DFT results

optB88-vdW run on HfSe4W (space group Cm), nanosheet, 2 layers finished: vacuum work function = 5.8 eV
DFT-PBE run on GaSe, Bi_Se defect in a sheet, 1 in 18 (remark: doubtful) finished: vacuum work function = 5.4 eV
DFT-PBE run on MoPt, thin (100)-oriented layer, about 11 Å thick ({0001} on the underlying hexagonal axes) finished: vacuum work function = 5.1 eV
DFT-PBE run on BaSn (space group Cmcm), (001) surface, 14.2 Å film finished: vacuum work function = 3.0 eV
DFT-PBE run on CrN2Ti(110) slab (space group P4/mmm), 8.4 Å film finished: vacuum work function = 3.4 eV
DFT (LDA) run on Ag2Cu, thin (0001)-oriented layer, about 13 Å thick ({111} on the underlying cubic axes), with Au for the outermost Ag (remark: doubtful: the k-mesh, or the interpolation on it, may be too coarse) finished: vacuum work function = 5.2 eV
DFT-PBEsol run on SiTi, thin (100)-oriented layer, about 7 Å thick, with Zr for the outermost Ti finished: vacuum work function = 3.6 eV
DFT-PBEsol run on InGa (space group Pm-3m), (110) surface, 12.5 Å film finished: vacuum work function = 4.0 eV